We ran r²SCAN on a (112̄0)-oriented surface of rhombohedral PtAg₃ (space group R3̄m, No. 166) (8.4 Å film) (remark: doubtful) and found that its density of states within about 0.2 eV of the Fermi level is 0.389 states/eV per atom.